With DFT-PBEsol, we obtain for the (11-20) rhombohedral In2O3 surface in R-3 (8.3 Å film) a surface energy of 1.19 J/m².